First-principles data

Within GGA-PBEsol, francium palladium hydride (FrPdH₂) [Cmcm, No. 63] is found to have an elastic Debye temperature of 128.4 K.
anti-Ruddlesden-Popper Sr₄Sb₂O [I4/mmm, No. 139] was studied in PBEsol+SOC, where its electron effective mass equals 0.19 m_e.
Within HSEsol, LaMgZn2 [Amm2] is found to have a volume of 23.2 Å³/atom.
Within GGA-PBEsol, the Ti-Pd compound TiPd [P4/nmm, No. 129] (remark: doubtful) is found to have a mean Fermi velocity of 2.382 10⁵ m/s.